Q: What does DFT-HSE06 give for TaMo2VSi4 (Pmm2, no. 25) (remark: doubtful: it includes the strain energy of another functional's geometry)?
A: The energy of formation is -0.27 eV/atom.